{"compound": "CuF9Tl3Zn2", "space_group": "C2/m, no. 12", "method": "r2SCAN+U", "nearest neighbours (Cu–F) [Å]": 1.96, "nearest neighbours (Zn–F) [Å]": 1.99, "nearest neighbours (Tl–F) [Å]": 2.78}
{"compound": "IrMgY4", "space_group": "F-43m, no. 216", "method": "r²SCAN", "nearest neighbours (Y–Ir) [Å]": 2.82, "nearest neighbours (Mg–Mg) [Å]": 3.07, "nearest neighbours (Y–Mg) [Å]": 3.35}
{"compound": "La4AsS3", "space_group": "I4/mmm", "method": "r2SCAN+rVV10", "nearest neighbours (La–S) [Å]": 2.95, "nearest neighbours (La–As) [Å]": 2.98}
{"compound": "Ge3MgSr", "space_group": "Cmcm, no. 63", "method": "r²SCAN", "nearest neighbours (Ge–Ge) [Å]": 2.46, "nearest neighbours (Mg–Ge) [Å]": 2.71, "nearest neighbours (Sr–Ge) [Å]": 3.30}